Calculated properties

Within DFT-LDA, Bi substituting for P (site 2 of 2) in Nb2AsP (space group C2) (1 in 9) (remark: doubtful: it includes the strain energy of another functional's geometry) is found to have a substitution energy E_sub of 3.42 eV.